At the LAK level, MnCoNi4Al4 in P4mm shows a D(E) averaged from about 0.2 eV below to about 0.2 eV above E_F of 0.421 states/eV per atom, an electron spin polarization in an energy window around E_F of -4.39 % and a maximum spin magnetic moment on a single atom of 3.586 μ_B.
At the r²SCAN+D3(BJ) level, TiPtSe4 in P2/m (at 8 GPa) (remark: doubtful) shows a D(E) averaged from about 0.2 eV below to about 0.2 eV above E_F of 0.171 states/eV per atom.
According to LAK, GePb3C3Sn in Pmm2 (-0.75% uniaxial strain along [100]) has a D(E) averaged from about 0.2 eV below to about 0.2 eV above E_F of 0.153 states/eV per atom.
At the r2SCAN level, ZnSiN2 in P-6m2 (remark: doubtful) shows a D(E) averaged from about 0.2 eV below to about 0.2 eV above E_F of 0.078 states/eV per atom.
According to revPBE, TiNb2MoN4 in P3m1 (-0.5% biaxial strain in the (11-20) plane) has a D(E) averaged from about 0.2 eV below to about 0.2 eV above E_F of 0.401 states/eV per atom.
At the PBE level, CuIn2 in Amm2 (at 0.5 GPa) shows a D(E) averaged from about 0.2 eV below to about 0.2 eV above E_F of 0.394 states/eV per atom.
According to PBEsol, Na2InAl in F-43m (on the lattice of Na2InGa) has a D(E) averaged from about 0.2 eV below to about 0.2 eV above E_F of 0.195 states/eV per atom, a mean magnitude of the group velocity on the Fermi surface of 6.345 10⁵ m/s, a shear modulus (VRH average) of 18.10 GPa, a Hill-averaged Young's modulus of 45.54 GPa, a stiffness matrix element C11 of 47.12 GPa and a stiffness matrix element C12 of 23.49 GPa.
According to PBEsol, VWN2 in Amm2 (-1.5% uniaxial strain along [001]) has a D(E) averaged from about 0.2 eV below to about 0.2 eV above E_F of 0.469 states/eV per atom, a ΔE vs. the undeformed cell of 4.391 meV atom⁻¹ and a σ_uniaxial (tensile > 0) of -9.838 GPa.